First-principles data

crystal & symmetry & case & functional & remark & result \\
\hline
hexagonal C1 W1 & P-6m2 & S randomly substituted for C, 2.9 per 100 lattice sites, or 6% of the C sites, atoms at rest, averaged over directions & LDA + Kubo-Greenwood on PBEsol geometries & not checked against measurements; over 15% unsure, as the sampled cells differ; the extrapolation to zero broadening is over 20% unsure; the cells have too few levels near the Fermi level for a sure extrapolation & residual resistivity 33.9 μΩ cm; residual resistivity per defect concentration 12 μΩ cm per % of sites \\
electron-induced loss of a singly charged chlorine cation from gas-phase WHCl5 leaving neutral WHCl4 and 2 free electrons & - & - & B2GP-PLYP-D3(BJ)//ωB97X-D3(BJ) & not checked against measurements & thermochemical threshold energy at 0 K 15.21 eV \\
cubic W & Pm-3n & O–vacancy complex, the lowest of the inequivalent W sites, O next to 4 W & r2SCAN & - & Bader charge of O -1.21 e; Bader volume of O 9.5 Å³ \\
low-cristobalite SiO2(101) (single-silanol coverage: 4.9 nm⁻²) & - & band of the antisymmetric C-H stretch of CH3 bonded to C (2 modes per cell) at the reacting site after the step O-H* + Si(nPr)(OMe)3 → O-Si(nPr)(OMe)2* + MeOH, 1.6 nm² cell & r2SCAN+rVV10 & such values missed their lab check in r2SCAN+rVV10; the product may have lower forms & harmonic wavenumber (intensity-weighted mean) 3088 cm-1; anharmonic wavenumber (Morse estimate) 2962 cm-1; harmonic wavenumber with D in place of H 2286 cm-1 \\
interstitial O in amorphous Ga-Zn oxide (Ga:Zn = 2:1) & - & at a site where it rests at charge 0 as a peroxide ion, with O bonded to Ga at 1.89 Å, Zn at 2.22 Å, and O bonded to Ga at 1.86 Å, Zn at 2.05 Å & DD-PBE0 & a learned potential made the glass; not checked against measurements, and a related check on crystals missed; a single hole may be bound too weakly; one site in one model & transition level below conduction band (0/-1) 1.86 eV; transition level below conduction band (-1/-2) 2.55 eV; transition level above valence band (0/-1) 2.79 eV; transition level above valence band (-1/-2) 2.11 eV \\
otherwise H-passivated 4H-SiC(0001) surface with bilayer-high steps & - & reaction Si2H6(g) → SiH3* + SiH3* (dissociative adsorption) at two neighbouring atoms of a step's edge (bare C and bare C), 2.62 nm² cell & rev-vdW-DF2//r2SCAN+rVV10 & not checked against measurements & reaction energy (from the separated reactants to the product) -3.52 eV \\
amorphous In-Ga-O with In:Ga = 1:2 & - & Ga atom (bonded to 4 O; to 5 O without the defect; 2.03 Å from the defect) at an O vacancy holding one H (charge +1; as H on metal; the missing O was bonded to 1 In and 2 Ga; nearest metals Ga at 1.9 Å, Ga at 2.0 Å, In at 2.3 Å, In at 3.3 Å and Ga at 3.5 Å) & HSE06 on r2SCAN geometries & such values missed their lab check; a learned potential made the glass & quadrupole coupling C_Q of ⁷¹Ga -28.4 MHz \\
amorphous phase of In-Ga-Zn-O with 3:1:2 cation stoichiometry & - & O atom (bonded to 1 Ga and 2 Zn; to 1 In, 1 Ga and 2 Zn without the defect; 3.15 Å from the defect) at an O vacancy (charge +2; the missing O was bonded to 1 In, 1 Ga and 2 Zn; nearest metals Zn at 2.6 Å, Zn at 2.9 Å, Ga at 3.1 Å, In at 3.1 Å and In at 3.4 Å) & r2SCAN & not checked against measurements; a learned potential made the glass; includes a lasting rearrangement of the glass; without the cell's charged background, about 0.2 eV higher per unit of positive charge; with the core hole its sign may differ & initial-state O 1s binding-energy shift (relative to its element's mean in the defect-free film) -0.47 eV; initial-state O 1s binding-energy shift (relative to the same atom without the defect) -0.25 eV \\
hydroxylated α-Al2O3(0001) surface with 15.3 bridging OH groups per nm² & - & O atom (in C3H8AlO2; bonded to C and Al; accepting an H bond from O) of the adsorbed product of the step O-AlMe(OiPr)* + H2O → O-Al(OH)(OiPr)* + CH4 (earlier: AlMe2(OiPr) monomer binds at O-H and loses Me as CH4), coverage 0.73 per nm² & r2SCAN ΔSCF on r2SCAN+rVV10 geometries & its lab check passed, but had no case like this; the product may have lower forms & core-level O 1s binding energy (from the vacuum level of the adsorbate-free surface, calibrated to one measured line) 534.89 eV; core-level O 1s binding-energy shift (relative to the substrate's own line) 0.65 eV; initial-state part of the O 1s shift (relative to the substrate's own line) 0.19 eV; final-state (screening) part of the O 1s shift (relative to the substrate's own line) 0.46 eV \\
single gas-phase pair of neutral Zr and Mo atoms & - & lowest electronic state found, positive if the Mo end is positive & scalar-relativistic r2SCAN & - & dipole moment (0.3 Å apart) -1.08 D; dipole moment (0.35 Å apart) 1.09 D; dipole moment (0.4 Å apart) 0.77 D; dipole moment (0.45 Å apart) 0.33 D; dipole moment (0.5 Å apart) 0.26 D; dipole moment (0.6 Å apart) 0.46 D \\
otherwise clean Si(001)-2×1 & - & reaction Ge2H5* → GeH2* + GeH3* (decomposition of an adsorbed fragment; the group's GeH3 moves to a surface Si atom that is two bonds from its site, and its Ge atom bonds to a surface Si atom that is three or more bonds from its site) at the two atoms of one dimer (Si-Ge2H5 and Si-H), 2.36 nm² cell & RPBE//r2SCAN+rVV10 & r2SCAN+rVV10 missed its lab check on barriers; other bonds change too; the path was followed in a higher electronic state; the surface rearranged as it relaxed & activation barrier (from the start of the path) 1.30 eV; reverse barrier (from an intermediate) 0.48 eV \\
O vacancy near the amorphous HfO2/amorphous InGaZnO4 interface & - & 5.6 Å into the amorphous HfO2 from interface 2, total charge +2, reaction: H in the O vacancy + H on a nearby anion → the vacancy + H2 & HISS & one path at one site in one model; the H2 is bound to the site; an end point may not be fully relaxed; may include a change elsewhere in the stack; more than one step, with one saddle converged; the path dips below its end; not checked against measurements & reverse barrier 0.77 eV \\
the reaction CH3N(CH)CH2CH(CH3)O* → CH3N(C)CH2CH(CH3)O* + H* on Ni(111) & - & - & harmonic transition-state theory on RPBE//rev-vdW-DF2 & - & log10 of the forward rate constant in s⁻¹ (200 °C) 12.3; log10 of the forward rate constant in s⁻¹ (300 °C) 12.4; log10 of the forward rate constant in s⁻¹ (400 °C) 12.5; log10 of the backward rate constant in s⁻¹ (300 °C, per site at unit coverages) 5.7 \\
GaHF2 → GaF2 + H (gas phase) & - & - & ωB97M-V//ωB97X-D3(BJ) & not checked against measurements & bond dissociation energy at 0 K 3.38 eV \\
amorphous phase of In-Ga-Zn-O with 5:1:3 cation stoichiometry & - & O atom (bonded to 3 In; 2.72 Å from the defect) at interstitial H (charge -1; as a hydroxyl; nearest metals Zn at 2.6 Å, In at 2.6 Å, Zn at 3.0 Å, In at 3.0 Å and In at 3.2 Å) & LAK on r2SCAN geometries & such values missed their lab check; a learned potential made the glass; it may ionize in a larger cell; metals trap two of the electrons, and in HSE06 such forms are almost never as stable as charge +1; includes a lasting rearrangement of the glass & quadrupole coupling C_Q of ¹⁷O 4.25 MHz \\
(3NH2 + NH3)/AlN(0001) with one adsorbate on each top-layer Al & - & O atom (in C2H3O2, which has no bond to the surface; bonded to C; accepting 2 H bonds from N; one of 2 alike) of reacted acetic acid (split into C2H3O2 (with no bond to the surface) and H (on N)), coverage 1.00 per nm² & PBEsol ΔSCF on r2SCAN+rVV10 geometries & its lab check passed, but had no case like this; the slab has an unscreened polarization field; the slab's own field lowers the top's lines by roughly 0.55 eV against the substrate's; other products may be lower & core-level O 1s binding energy (from the vacuum level of the adsorbate-free surface, calibrated to one measured line) 534.68 eV \\
the second intermediate in the aqueous cleavage of the Si-N bond of Si(NH2)2-NH in the ring Si(NH2)2NH(SiH2NH) (a cluster model of silicon nitride) by HF & - & 3 further explicit waters, etchant at 1 mol/L, associative path; at this point: adduct & ωB97M-V/SMD//B3LYP-D4 & - & Si-N Wiberg bond order (bond to the leaving group) 0.35; intrinsic atomic orbital charge on the central Si 1.80 e; intrinsic atomic orbital charge on the leaving N -0.98 e; Si-F Wiberg bond order (new bond) 0.53 \\
distorted cubic TaN(100), bare, with adsorbed SiHCl3 & - & coverage 0.65 per nm², intact & r2SCAN+rVV10 & partly dissociated, with a bond stretched by over 18%; the thin slab distorts; the surface is metastable, as it has a lower form; at best metastable, as a reacted form is lower in r2SCAN+rVV10 & net Bader charge on the adsorbate -1.21 e; work function change on adsorption 0.58 eV \\
bare Mo(110) & - & reaction AlEt3 → AlEt2* + Et* (AlEt3 = triethylaluminium) at a full inhibitor layer of (dimethylamino)trimethylsilane (bound by SiMe3(NMe2) → SiC5H14N* + ½ H2; 2.0 per nm²), 1.54 nm² cell, gas at 10 Pa & transition-state theory on r2SCAN+rVV10 & not checked against measurements; the inhibitors move aside, over an unknown barrier; with estimated vibrations & Arrhenius activation energy of the reaction from the adsorbed state (250 °C) 0.24 eV; log10 of the prefactor of the reaction from the adsorbed state in s⁻¹ (250 °C) 13.0; log10 of the rate constant of the reaction from the adsorbed state in s⁻¹ (250 °C) 10.8; log10 of the reverse rate constant in s⁻¹ (250 °C) 3.2; log10 of the reaction probability per collision (250 °C) 0.0 \\
gas-phase reaction GaMe3 + HF → GaMe2F + CH4 & - & - & transition-state theory on r2SCAN-D4//PBE0-D3(BJ) & not checked against measurements; the barrier from the reactants' complex may be much higher & log10 of the rate per molecule in s⁻¹ under 100 Pa of the co-reactant (200 °C) 3.5; log10 of the rate per molecule in s⁻¹ under 100 Pa of the co-reactant (300 °C) 3.4; log10 of the rate per molecule in s⁻¹ under 100 Pa of the co-reactant (400 °C) 3.4 \\
decomposition of surface-bound SiH3SiH to surface-bound SiH3 and SiH on silicon-terminated tetragonal WSi2(112) & - & - & optB88-vdW//rev-vdW-DF2 & the same calculation in rev-vdW-DF2 missed its lab check & activation barrier from the adsorbed reactant 0.69 eV \\
the gas-phase dissociative electron attachment e⁻ + Hf(NEtMe)3 → Hf(NEtMe)2 + NEtMe⁻ & - & - & ωB97M-V//ωB97X-D3(BJ) & not checked against measurements & thermochemical threshold energy at 0 K 3.21 eV \\
polar orthorhombic (Pca21) ZrO2 with In on 3.12% of the cation sites and Nb on 3.12% of the cation sites & - & stress-free, one quasi-random Zr30InNbO64 cell, uniform polarization reversal with the polar and spacer layers swapping roles & HSE06 on r2SCAN+rVV10 geometries & not checked against measurements; the band's highest image may be no saddle; may be too low, as this method's own top may lie elsewhere; another path to the same state is lower & switching barrier 29.7 meV per formula unit \\
the gas-phase reaction SiH3N(C(CH3)(NCH3))(CH3) → SiHN(C(CH3)(NCH3))(CH3) + H2 & - & - & ωB97M(2)//PBE0-D3(BJ) & the same calculation in ωB97M-V missed its lab check on main-group barriers & activation enthalpy at 298 K (one step) 245.6 kJ/mol \\